{"compound": "(10-2)-oriented CuZn2IrO6 surface", "space_group": "P21/c", "system": "top layer a half layer of Cu, then O", "method": "r²SCAN", "moment within spheres of topmost atoms (Ir) [μB]": 0.73}
{"compound": "Pr2O2Te (praseodymium oxytelluride)", "space_group": "I4/mmm", "system": "self-trapped hole polaron", "method": "r²SCAN", "trapping energy [eV]": 0.05, "level above valence band [eV]": 0.49, "distortion energy [eV]": 0.44}
{"compound": "1T-tin diselenide", "space_group": "P-3m1", "system": "nickel atom occupying a tin lattice site, in the growth that favours it most", "method": "r2SCAN+rVV10 with HSE06 band edges", "formation energy with Fermi level in mid gap [eV]": 0.61}
{"compound": "La3CuSiS7", "space_group": "P63", "system": "fluorine atom occupying a sulfur lattice site, site 6c at 0.12 0.59 0.28", "method": "HSE06", "transition level above valence band (+1/-1) [eV]": 2.36, "transition level below conduction band (+1/-1) [eV]": 0.31}
{"compound": "wurtzstannite copper cadmium germanium sulfide", "system": "nitrogen atom occupying a sulfur lattice site, site 2a at 0 0.7 0.35", "method": "r2SCAN with HSE06 band edges", "remark": "further charges may be stable", "unpaired electrons (charge 0)": 1, "unpaired electrons (charge -1)": 0.00}
{"compound": "ErBi2O4Cl", "space_group": "P4/mmm", "system": "oxygen on the chlorine site", "method": "r2SCAN with HSE06 band edges", "remark": "4f levels left out", "transition level above valence band (+1/0) [eV]": 0.87, "transition level below conduction band (+1/0) [eV]": 1.58, "transition level above valence band (0/-1) [eV]": 0.96, "transition level below conduction band (0/-1) [eV]": 1.49}
{"compound": "SrAl2Sb2O7", "space_group": "R32", "system": "interstitial H, in the growth that favours it most", "method": "r2SCAN with HSE06 band edges", "remark": "further charges may be stable", "formation energy with Fermi level in mid gap [eV]": 0.86}
{"compound": "(001)-oriented Ho2Al surface", "space_group": "Pnma", "system": "top layer Ho, then Al", "method": "r²SCAN", "tensile surface stress averaged over directions [N/m]": 1.1}
{"compound": "Bi2AsS2", "space_group": "C2/m", "method": "r2SCAN+rVV10", "layer electron affinity [eV]": 3.31, "layer thickness between outermost nuclei [Å]": 2.76, "layer spacing in the crystal [Å]": 5.42, "shortest contact between layers [Å]": 3.30}
{"compound": "(110)-oriented Ba2Ni3O8 surface", "space_group": "C2/m", "system": "top layer O, then O and Ba, from the bulk band edges", "method": "HSE06", "electron affinity [eV]": 2.75}
{"compound": "Ni0.5Mn0.5O", "space_group": "Fm-3m", "system": "random alloy", "method": "r2SCAN+U", "formation energy [eV per atom]": -1.59}
{"compound": "La2S3", "space_group": "Pnma", "system": "(100) surface, ending in S over S and LaS, from the bulk band edges", "method": "r2SCAN+rVV10", "ionization potential [eV]": 6.08}